Simulation summary

Q: What does r²SCAN+rVV10 give for CoGa2VTe6 in P2/m?
A: The largest atomic moment is 2.15 μB, the magnetisation is 0.00 T, the size of the spin polarisation at Fermi level is 0.00 % and the lead of parallel spins over the best other order is -16.7 meV per magnetic atom.